When In4GaAsSb4 (space group Imm2) is calculated with r2SCAN, the unit-cell parameter a is 4.516 Å, the cell length b is 4.516 Å, the unit cell dimension c is 31.91 Å, the density is 5.567 g/cm³, the ⟨d_NN⟩ is 2.740 Å and the minimum atomic pair distance r_min is 2.690 Å. We ran r2SCAN on substitutional vanadium on the Ti site in anti-rutile Ti2N (25% V doping) and found that its unit-cell parameter a is 4.868 Å, its unit cell dimension c is 2.987 Å, its mean dopant-site bond length (CN = 3) is 1.998 Å and its relative change in volume per atom is -3.865 %.